First-principles data

1. hexagonal NbSi2 in P6222, Ru solute, Δμ_i ≤ 0 and vacancy E_f ≥ 0 as the only bounds on the rich limits, no limits from other compounds: RPBE on r2SCAN geometries (remark: not checked against measurements) Q_int (equilibrium, Nb-rich, from the most stable site) 3.33 eV, Q_int (equilibrium, Si-rich, from the most stable site) 4.91 eV
2. hexagonal ZrB2 in P6/mmm, Mn solute, Δμ_i ≤ 0 and vacancy E_f ≥ 0 as the only bounds on the rich limits, no limits from other compounds: RPBE on r2SCAN geometries (remark: not checked against measurements; may not be converged with the cell's size; this route is in doubt) Q_int (equilibrium, Zr-rich, from the most stable site) 5.94 eV, Q_int (equilibrium, B-rich, from the most stable site) 8.93 eV
3. cubic ZrC in Fm-3m, Pt solute, Δμ_i ≤ 0 and vacancy E_f ≥ 0 as the only bounds on the rich limits, no limits from other compounds: PBEsol on r2SCAN geometries (remark: not checked against measurements) Q_int (equilibrium, Zr-rich, from the most stable site) 6.03 eV, Q_int (equilibrium, C-rich, from the most stable site) 5.39 eV
4. tetragonal Nb4N3 in I4/mmm, Re solute, Δμ_i ≤ 0 and vacancy E_f ≥ 0 as the only bounds on the rich limits, no limits from other compounds: PBEsol on r2SCAN geometries (remark: not checked against measurements; this route is in doubt) Q_int (equilibrium, Nb-rich, from the most stable site) 7.85 eV, Q_int (equilibrium, N-rich, from the most stable site) 9.88 eV
5. tetragonal Ti2N in P42/mnm, In solute, Δμ_i ≤ 0 and vacancy E_f ≥ 0 as the only bounds on the rich limits, no limits from other compounds: RPBE on r2SCAN geometries (remark: not checked against measurements; a lower, disordered structure isn't counted; this route is in doubt) Q_int (equilibrium, Ti-rich, from the most stable site) 3.07 eV, Q_int (equilibrium, N-rich, from the most stable site) 4.85 eV
6. orthorhombic RhSi in Pnma, Be solute, Δμ_i ≤ 0 and vacancy E_f ≥ 0 as the only bounds on the rich limits, no limits from other compounds: RPBE on r2SCAN geometries (remark: not checked against measurements) Q_int (equilibrium, Rh-rich, from the most stable site) 2.36 eV, Q_int (equilibrium, Si-rich, from the most stable site) 1.57 eV
7. cubic HfC in Fm-3m, Cd solute, Δμ_i ≤ 0 and vacancy E_f ≥ 0 as the only bounds on the rich limits, no limits from other compounds: RPBE on r2SCAN geometries (remark: not checked against measurements) Q_int (equilibrium, Hf-rich, from the most stable site) 7.16 eV, Q_int (equilibrium, C-rich, from the most stable site) 6.87 eV
8. TiSi2 in Fddd, dissolved V, rich limits set by the pure elements or spontaneous vacancies, ignoring other compounds: optB86b-vdW on r2SCAN geometries (remark: not checked against measurements) Q_int (equilibrium, Ti-rich, from the most stable site) 2.78 eV, Q_int (equilibrium, Si-rich, from the most stable site) 4.43 eV
9. cubic TiN in Fm-3m, V solute, Δμ_i ≤ 0 and vacancy E_f ≥ 0 as the only bounds on the rich limits, no limits from other compounds: PBEsol on r2SCAN geometries (remark: not checked against measurements) Q_int (equilibrium, Ti-rich, from the most stable site) 7.86 eV, Q_int (equilibrium, N-rich, from the most stable site) 10.40 eV
10. cubic W in Pm-3n, Li solute: RPBE on r2SCAN geometries (remark: the same calculation in r2SCAN missed its lab check) activation energy for interstitial diffusion at equilibrium, referenced to the most stable site 3.57 eV
11. cubic CoSi2 in Fm-3m, Nb solute, Δμ_i ≤ 0 and vacancy E_f ≥ 0 as the only bounds on the rich limits, no limits from other compounds: RPBE on r2SCAN geometries (remark: not checked against measurements) Q_int (equilibrium, Co-rich, from the most stable site) 2.83 eV, Q_int (equilibrium, Si-rich, from the most stable site) 2.52 eV
12. orthorhombic Mo2C in Pbcn, Na solute, Δμ_i ≤ 0 and vacancy E_f ≥ 0 as the only bounds on the rich limits, no limits from other compounds: PBEsol on r2SCAN geometries (remark: not checked against measurements) Q_int (equilibrium, Mo-rich, from the most stable site) 4.70 eV, Q_int (equilibrium, C-rich, from the most stable site) 5.00 eV
13. V2N in P-31m, dissolved Rh, rich limits set by the pure elements or spontaneous vacancies, ignoring other compounds: RPBE on r2SCAN geometries (remark: not checked against measurements) Q_int (equilibrium, V-rich, from the most stable site) 4.12 eV, Q_int (equilibrium, N-rich, from the most stable site) 5.39 eV
14. trigonal Nb2N in P-31m, Mg solute, Δμ_i ≤ 0 and vacancy E_f ≥ 0 as the only bounds on the rich limits, no limits from other compounds: PBEsol on r2SCAN geometries (remark: not checked against measurements) Q_int (equilibrium, Nb-rich, from the most stable site) 6.69 eV, Q_int (equilibrium, N-rich, from the most stable site) 8.29 eV
15. hexagonal NbN in P-6m2, Au solute, Δμ_i ≤ 0 and vacancy E_f ≥ 0 as the only bounds on the rich limits, no limits from other compounds: RPBE on r2SCAN geometries (remark: not checked against measurements) Q_int (equilibrium, Nb-rich, from the most stable site) 9.40 eV, Q_int (equilibrium, N-rich, from the most stable site) 11.30 eV
16. hexagonal HfB2 in P6/mmm, Fe solute, Δμ_i ≤ 0 and vacancy E_f ≥ 0 as the only bounds on the rich limits, no limits from other compounds: RPBE on r2SCAN geometries (remark: not checked against measurements; may not be converged with the cell's size; a moment differs between the k-meshes; this route is in doubt) Q_int (equilibrium, Hf-rich, from the most stable site) 6.57 eV, Q_int (equilibrium, B-rich, from the most stable site) 8.31 eV
17. cubic Ni3Si in Pm-3m, Ge solute, Δμ_i ≤ 0 and vacancy E_f ≥ 0 as the only bounds on the rich limits, no limits from other compounds: RPBE on r2SCAN geometries (remark: not checked against measurements) Q_int (equilibrium, Ni-rich, from the most stable site) 5.01 eV, Q_int (equilibrium, Si-rich, from the most stable site) 3.90 eV
18. ZrSi2 in Cmcm, dissolved Al, rich limits set by the pure elements or spontaneous vacancies, ignoring other compounds: RPBE on r2SCAN geometries (remark: not checked against measurements) Q_int (equilibrium, Zr-rich, from the most stable site) 4.73 eV, Q_int (equilibrium, Si-rich, from the most stable site) 3.90 eV
19. hexagonal TaN in P-62m, Au solute, Δμ_i ≤ 0 and vacancy E_f ≥ 0 as the only bounds on the rich limits, no limits from other compounds: RPBE on r2SCAN geometries (remark: not checked against measurements; may not be converged with the cell's size; this route is in doubt) Q_int (equilibrium, Ta-rich, from the most stable site) 7.35 eV, Q_int (equilibrium, N-rich, from the most stable site) 9.31 eV
20. Ta in P42/mnm, dissolved Ni: RPBE on r2SCAN geometries (remark: the same calculation in r2SCAN missed its lab check; this route is in doubt) activation energy for interstitial diffusion at equilibrium, referenced to the most stable site 2.73 eV
21. orthorhombic Ni2Si in Pnma, Ge solute, Δμ_i ≤ 0 and vacancy E_f ≥ 0 as the only bounds on the rich limits, no limits from other compounds: RPBE on r2SCAN geometries (remark: not checked against measurements) Q_int (equilibrium, Ni-rich, from the most stable site) 5.58 eV, Q_int (equilibrium, Si-rich, from the most stable site) 4.03 eV